Calculated properties

Calculations on trigonal RbCdSbCl₆ in P312 with PET-OMat-S (machine-learned potential) yield a compression modulus of 13 GPa. With SevenNet-l3i5 (machine-learned potential), we obtain for triclinic ordered Mg₀.₈Zn₀.₂S₀.₂Te₀.₈ in P1 a compression modulus of 36 GPa. Calculations on Ta4CoSi in P4/mcc with SevenNet-l3i5 (machine-learned potential) yield a compression modulus of 192 GPa. With GGA-PBEsol, we obtain for hexagonal Ti₃Co₂Au₃ in P6̄2m a compression modulus of 181 GPa. With MACE-MPA-0 (machine-learned potential), we obtain for cubic Mg₂VO₄ in Fd3̄m a compression modulus of 156 GPa. Calculations on ScMoB2 in Amm2 with GGA-PBEsol yield a compression modulus of 211 GPa. With GGA-PBEsol, we obtain for monoclinic Li₂CaI₄ in C2/m a compression modulus of 12 GPa. With PET-OMat-S (machine-learned potential), we obtain for trigonal Nb₄WC₂N₃ in P3m1 a compression modulus of 298 GPa. With EAM (force field), we obtain for orthorhombic TaAg₆Pt₂ in Immm a compression modulus of 132 GPa. With EAM (force field), we obtain for tetragonal TaAu₂Cu in P4/mmm (remark: doubtful: it relaxed to a cell whose proportions differ from the given one's by over 8%) a compression modulus of 123 GPa. Calculations on monoclinic ordered Hf₁.₅Ti₀.₅MoC₂N in C2 with MACE-MPA-0 (machine-learned potential) yield a compression modulus of 270 GPa. With MACE-MPA-0 (machine-learned potential), we obtain for tetragonal Fe₂Rh₈Zn₂Sn₃Pb in I4/mmm a compression modulus of 169 GPa. With PET-OMAD-S (machine-learned potential), we obtain for W2RuSe4 in P-1 a compression modulus of 47 GPa. Calculations on orthorhombic Si₂CSn in Ama2 with PET-OMAD-S (machine-learned potential) yield a compression modulus of 96 GPa. With GGA-PBEsol, we obtain for hexagonal LaAg₂Sn in P6₃/mmc a compression modulus of 79 GPa. Calculations on tetragonal Pt₄PdAu in P4/mmm with EAM (force field) yield a compression modulus of 235 GPa. Calculations on Ca2PtAl3 in R-3m with GGA-PBEsol yield a compression modulus of 82 GPa. With GGA-PBEsol, we obtain for monoclinic CsSnF₂Br in Cm a compression modulus of 10 GPa. Calculations on La2AsSb in P63/mmc with GGA-PBEsol yield a compression modulus of 63 GPa. With MACE-MPA-0 (machine-learned potential), we obtain for BaMn3As3 in P63/m a compression modulus of 54 GPa. Calculations on Zr8C3N2 in C2/m with GGA-PBEsol yield a compression modulus of 165 GPa. With r²SCAN, we obtain for cubic ordered Sc₀.₂₅Al₀.₇₅N in P4̄3m a compression modulus of 190 GPa. Calculations on cubic SrLaCoH₆ in F4̄3m with GGA-PBEsol yield a compression modulus of 67 GPa. Calculations on monoclinic V₇W₂Mo₂ in C2/m with GGA-PBEsol yield a compression modulus of 234 GPa. With SevenNet-0 (machine-learned potential), we obtain for Ca6Sc2Cu5Au3 in I4mm a compression modulus of 54 GPa. Calculations on rhombohedral YSc₃Ru₆Ni₂ in R3m with MACE-MPA-0 (machine-learned potential) yield a compression modulus of 164 GPa. With PET-MAD-S 1.6 (machine-learned potential), we obtain for orthorhombic ordered CaNbSn₀.₅Ge₀.₅ in Cmcm a compression modulus of 66 GPa. With r²SCAN, we obtain for orthorhombic NaAg₃ZrSe₂S₂ in Cmm2 a compression modulus of 33 GPa. Calculations on triclinic CsRbCd₂OSe₂ in P1̄ with SevenNet-0 (machine-learned potential) yield a compression modulus of 20 GPa. With GGA-PBEsol, we obtain for tetragonal Ba₂RhPdGa in P4/nmm a compression modulus of 35 GPa. With PET-OMAD-S (machine-learned potential), we obtain for monoclinic ordered Ag₂Si₀.₅Ge₀.₅SeTe₂ in Cm a compression modulus of 46 GPa. Calculations on tetragonal Au₈Cu in I4/mmm with MACE-MPA-0 (machine-learned potential) yield a compression modulus of 135 GPa.